## C$_3$OZr$_4$ (space group Pm$\bar{3}$m)
MACE-MPA-0 (machine-learned potential) results
remark: doubtful: the cell and its end members may not have kept one structure
energy of mixing from ZrC and ZrO in the Fm-3m structure: -90.09 meV/atom

## CO$_3$Zr$_4$ (space group Pm$\bar{3}$m)
TM results
remark: doubtful: the cell and its end members may not have kept one structure
energy of mixing from ZrC and ZrO in the Fm-3m structure: -93.76 meV/atom